Formula & Space group & System & Theory & Remark & Strain normal to the plane (at 33.2% shear strain) [%] & Strain normal to the plane (at 36.8% shear strain) [%] & Strain normal to the plane (at 37.6% shear strain) [%] & Strain normal to the plane (at 38.5% shear strain) [%] & Strain normal to the plane (at 39.4% shear strain) [%] & Strain normal to the plane (at 40.2% shear strain) [%] \\
\hline
Si & Fd$\bar{3}$m & ordered substitutional alloy with Se occupying 1/16 of the Si sites, charge-neutral Si$_{15}$Se cell with R3m symmetry, sheared on the (111) plane in the [11$\bar{2}$] direction, remaining stresses relaxed to zero & r2SCAN meta-GGA & the structure may change to another form before the highest stress; the cell distorts with no load, and only one orientation of that was followed; a metastable form, as the cell has a lower one with no load & -0.9 & -1.3 & -1.3 & -1.4 & -1.5 & -1.6 \\